Calculated properties

compound & space group & system & theory & remark & VBM depth below vacuum [eV] \\
\hline
Fr2MoOCl5 & I4mm & (100) surface, 14.5 Å film & HSEsol & - & 6.66 \\
(11-20)-oriented Ge3Si2C surface & P3m1 & 9.3 Å thick film & BEEF-vdW & - & 4.75 \\
CaHfN2 & R-3m & (11-20) surface, 11.4 Å film & PBEsol & - & 3.14 \\
(001)-oriented GdFeO3-type bismuth manganite surface & - & 10.8 Å thick film & HSE06 & - & 5.66 \\
(010)-oriented TiGeN2O surface & Cc & 6.0 Å thick film & HSE06 & - & 6.13 \\
BaPb2F5I & P4/nmm & (100) surface, 6.0 Å film & PBEsol & - & 6.64 \\
antimony telluride & P-3m1 & 2D sheet, 1 layer thick & r2SCAN+D4 & - & 5.07 \\
(001)-oriented AgGaOS surface & P2_1/c & 11.6 Å thick film & PBEsol & - & 6.11 \\
(100)-oriented Sr2GdO4 surface & Pbam & 6.1 Å thick film & HSE06 & doubtful: the cells may be in different spin or electronic states, so their differences needn't come from the stated change & 5.23 \\
BiTe2 & C2/m & 2D sheet, 1 layer thick & PBEsol+D3(BJ) & - & 4.93 \\
(100)-oriented Rb2AgVSe4 surface & Fddd & 5.9 Å thick film & r2SCAN & - & 3.94 \\
K2CdGeSe4 & - & (100)-oriented film, thickness t ≈ 8 Å (ordered-cell indices) & HISS+SOC & - & 6.34 \\
ZrSnTe4 & Cmc21 & sheet, 2 layers & r2SCAN+D3(BJ) & - & 4.69 \\
MgZnSe2 & Pmn21 & (100) surface, 10.2 Å film & LDA & - & 6.11 \\
RbAgHgTe2 & C2/m & (100) surface, 6.9 Å film & PBEsol & - & 3.98 \\
(11-20)-oriented ordered Cs0.25Rb0.75Au surface & R-3m & 11.5 Å thick film & PBEsol & - & 2.51 \\
(100)-oriented Be2Zn3SSe4 surface & I-4m2 & 3.8 Å thick film & HISS & - & 6.44 \\
PtSSe & P-3m1 & 2D sheet, 4-layer & r2SCAN+D3(BJ) & - & 5.76 \\
InGaNAs & R3m & (11-20) surface, 3.7 Å film & r2SCAN & - & 5.46 \\
ordered ZrS0.5SeTe0.5 & Cm & 2D sheet, 1 layer thick & TM & doubtful & 5.12 \\
(100)-oriented CsTl2NbTe4 surface & I-42m & 20.5 Å thick film & SCAN+rVV10 & - & 5.32 \\
Ti2TeSe6 & - & Po atom occupying a Te lattice site in a sheet, 1 in every 5 substituted & PBEsol & - & 5.38 \\
(100)-oriented barite-type potassium tetrafluoroborate surface & - & 13.0 Å thick film & HISS & - & 10.62 \\
(11-20)-oriented ordered Cd0.8Zn0.2O surface & R3m & 5.2 Å thick film & r2SCAN & - & 5.65 \\
SrHOBr & P63mc & (11-20) surface, 6.2 Å film & r2SCAN & - & 6.07 \\
(001)-oriented Cd3O2Cl2 surface & P2_1/c & 14.9 Å thick film & r2SCAN & - & 6.33 \\
(010)-oriented Ag3BrI2 surface & Imm2 & 20.2 Å thick film & r2SCAN & - & 6.09 \\
(100)-oriented PbClI surface & P4/nmm & 14.2 Å thick film & PBEsol & - & 6.32 \\
(100)-oriented AgCd2GaSe4 surface & I-42m & 6.0 Å thick film & HSE06 & - & 6.32 \\
(11-20)-oriented ordered Hg0.2Zn0.8S0.6Te0.4 surface & R3m & 8.1 Å thick film & HSE12 & - & 6.24 \\
MgZn3S4 & Cm & (010) surface, 9.6 Å film & PBEsol & - & 6.18 \\
(001)-oriented CuIrS2 surface & C2/m & 12.2 Å thick film & SCAN+rVV10 & - & 5.11 \\